Calculated properties

## rhombohedral Y2ScInN4(11-20) slab in R-3m, d_slab = 8.5 Å
GGA-PBE results
γ_surf: 2.04 J/m^2

## MnRh in Pm-3m
GGA-PBEsol results
net magnetic moment μ: 2.02 μB per atom

## SnPtSe2S2, sheet
TPSS results
VBM depth below vacuum: 5.50 eV

## orthorhombic Nb3V(100) slab in Pmma, d_slab = 6.4 Å
r²SCAN results
E_vac − EF: 3.74 eV

## beta-GaAlO3, Mg_Ga defect, 16.7% Mg substitution
PBE+D3 results
total spin moment per cell: 0.998 μ_B
highest spin moment of any atom: 0.101 μ_B

## orthorhombic Fe3Co2NiSn6 in Cmmm
GGA-PBE results
D_calc: 8.231 g cm⁻³
mean NN distance: 2.631 Å
unit cell dimension a: 5.337 Å
b-axis lattice constant: 9.106 Å
unit-cell edge length c: 8.770 Å
mean Co–neighbor distance (10 nearest neighbors): 2.639 Å

## Hf4Al3 in Cmmm, Zn substituting for Al, 1 in 12
MACE-MPA-0 (machine-learned potential) results
substitution energy E_sub: 0.38 eV

## rhombohedral Al2PAs(11-20) slab in R3m, d_slab = 17.9 Å
GGA-PBE results
conduction band minimum below the vacuum level: 4.41 eV

## MnP-type PdGe(010) slab in Pnma, d_slab = 3.6 Å
GGA-PBE results
DOS near EF (about ±0.4 eV): 0.512 states/eV per atom

## rhombohedral TiBi2AlO6 in R-3
GGA-PBEsol results
unit cell dimension a: 5.540 Å
unit-cell edge length c: 12.90 Å
D_calc: 8.553 g cm⁻³
mean NN distance: 2.027 Å
shortest interatomic distance: 1.918 Å

## tetragonal Ta2NbC3 in I4/mmm
GGA-PBEsol results
DOS near EF (about ±0.2 eV): 0.283 states/eV per atom

## Zn2C in P42/mnm, (001) surface, 8.2 Å film
GGA-PBEsol results
E_vac − EF: 4.61 eV